{"formula": "4H-SiC", "sg": "P63mc", "case": "point defect Cr_C, chromium shifted off the quasicubic carbon position in the 4H phase, akin to an interstitial with an adjacent vacancy, net charge +1, 3 unpaired electrons", "xc": "DFT-HSE06", "remark": "from a small supercell, whose images affect the defect strongly", "distance from Cr to Si (the 3rd nearest Si among the neighbors of Cr and of its starting site) [Å]": 2.19, "stretching force constant between Cr and Si (the 3rd nearest Si among the neighbors of Cr and of its starting site) [eV/Å²]": 13.6, "distance from Cr to Si (the 4th nearest Si among the neighbors of Cr and of its starting site) [Å]": 3.03, "stretching force constant between Cr and Si (the 4th nearest Si among the neighbors of Cr and of its starting site) [eV/Å²]": -1.7}